Simulation summary

Within HISS, a Si vacancy near the interface of SiO2 on Si0.75Ge0.25(110) strained to Si (8.7 Å into the Si0.75Ge0.25 from interface 1, at a site bonded to 4 Si) (remark: one site in one model; one charge is only metastable; a nearby site is lower; a lower state of another sort isn't counted; not converged with the cell's size; the same calculation in HSE06 missed its lab check) is found to have a defect transition level (+2/+1) above EV of Si0.75Ge0.25 of -0.20 eV. Within r²SCAN, N on Si's site near the interface of pseudomorphic Si0.75Ge0.25 on Si(001) (0.3 Å from interface 1 on the Si0.75Ge0.25 side) (remark: one site in one model; the same calculation in HSE06 missed its lab check) is found to have a defect transition level (0/-1) above EV of Si0.75Ge0.25 of 0.34 eV.